## GdCo₂Ge [Pnma]
PBE+U results
largest atomic spin magnetic moment: 6.980 μB

## CdMnAsCl [P6̄m2]
PBE+D3(BJ) results
largest atomic spin magnetic moment: 4.281 μB

## DyY₂O₄Cl [P4/mmm]
DFT (PBE) results
largest atomic spin magnetic moment: 4.824 μB

## Ba2TiRuO6 [P4/mmm], +1.5% biaxial strain in the (100) plane
HSE06 hybrid DFT results
remark: doubtful
largest atomic spin magnetic moment: 0.090 μB

## Ba2VCrO5 [Cc]
r2SCAN meta-GGA results
largest atomic spin magnetic moment: 2.680 μB

## FeCoF₄ [Cmmm]
revPBE results
largest atomic spin magnetic moment: 3.630 μB

## cubic SrVO₃ [Pm3̄m], spins ferromagnetic
HSEsol results
remark: doubtful
largest atomic spin magnetic moment: 1.051 μB

## LiHgMnF₆ [C2/c]
PBE+U results
largest atomic spin magnetic moment: 3.840 μB

## Cr3Nb5VO21 [Cm]
PBE+U results
largest atomic spin magnetic moment: 2.780 μB

## RuCo5O8 [Cm]
r2SCAN meta-GGA results
largest atomic spin magnetic moment: 2.630 μB

## CoCl₂, ultrathin sheet, +2.4% biaxial strain in its plane
r2SCAN meta-GGA results
largest atomic spin magnetic moment: 2.620 μB
energy relative to the unstrained structure: 7.534 meV atom⁻¹
average in-plane stress (tensile positive): 1.324 N/m

## VSi₃C₄ [P3m1], on the lattice of ZrSi3C4
DFT-LDA results
largest atomic spin magnetic moment: 0.443 μB